First-principles data

Rb2KTbF6 (space group P2_1/c) by r2SCAN shifted to the HSE06 gap → refractive index at long wavelengths 1.42, electronic permittivity 2.01, refractive index at 589 nm 1.43, birefringence at long wavelengths 0.003, birefringence at 589 nm 0.003, Abbe number 97
CdHF3 (space group P21/c) by r2SCAN shifted to the HSE06 gap → refractive index at long wavelengths 1.52, electronic permittivity 2.31, refractive index at 589 nm 1.53, birefringence at long wavelengths 0.069, birefringence at 589 nm 0.071, Abbe number 78
cubic CsPbI3 by r2SCAN+rVV10 shifted to the HSE06 gap → refractive index at long wavelengths 2.33, electronic permittivity 5.43, refractive index at 589 nm 2.77, onset of direct absorption at 1 per μm 1.80 eV, calculated onset above band gap 0.04 eV, onset of direct absorption at 10 per μm 2.50 eV; vs measured: CsPbI3 (phase not stated): refractive index 2.46 (at 435 nm)
SrZrGe2O7 (space group C2) by r2SCAN shifted to the HSE06 gap → refractive index at long wavelengths 1.80, electronic permittivity 3.23, refractive index at 589 nm 1.82, birefringence at long wavelengths 0.040, birefringence at 589 nm 0.042, Abbe number 46
P2S7 (space group P2_1/c) by r2SCAN+rVV10 shifted to the HSE06 gap → refractive index at long wavelengths 2.34, electronic permittivity 5.47, refractive index at 589 nm 2.49, birefringence at long wavelengths 0.296, birefringence at 589 nm 0.362, Abbe number 11
C14H17NO3 (space group P-1) by r2SCAN+rVV10 shifted to the HSE06 gap → refractive index at long wavelengths 1.79, electronic permittivity 3.19, refractive index at 589 nm 1.87, birefringence at long wavelengths 0.463, birefringence at 589 nm 0.605, Abbe number 10
Tl2SnIBrCl2 (space group I4mm) by r2SCAN+rVV10 shifted to the HSE06 gap → refractive index at long wavelengths 2.36, electronic permittivity 5.59, refractive index at 589 nm 2.57, birefringence at long wavelengths 0.132, birefringence at 589 nm 0.269, onset of direct absorption at 1 per μm 1.84 eV
MgV2O2(BO3) (space group Pbam) by r2SCAN+U shifted to the HSE06 gap → refractive index at long wavelengths 2.33, electronic permittivity 5.44, refractive index at 589 nm 3.03, birefringence at long wavelengths 0.703, birefringence at 589 nm 1.590, onset of direct absorption at 1 per μm 1.30 eV